DFT results

## surface-fluorinated α-Al2O3(0001), 15.3 F nm⁻², reaction AlI2* + F* + SiI4(g) → AlI3* + SiFI3(g) at a top Al atom (originally bonded to 3 O and 3 F), 1.37 nm² surface cell
RPBE//r²SCAN+rVV10 results
remark: not checked against measurements
ligand uptake energy (negative = exothermic): 0.23 eV

## bare (-111) surface of monoclinic HfO2, reaction Hf(dmae)* + Hdmae(g) → Hf(dmae)2* + H* (on O) (dmae = 2-dimethylaminoethoxide) at a top Hf atom (originally bonded to 6 O), 1.31 nm² surface cell
r²SCAN+rVV10 results
remark: not checked against measurements; a state may be metastable; crowded by its periodic images
ligand uptake energy (negative = exothermic): -2.13 eV

## amorphous AlF3, reaction AlBr2* + F* + HBr(g) → AlBr3* + HF(g) at a top Al atom (originally bonded to 5 F), 1.39 nm² cell
r²SCAN+rVV10 results
remark: not checked against measurements; a state may be metastable; one site of one small amorphous model
ligand uptake energy (negative = exothermic): 1.18 eV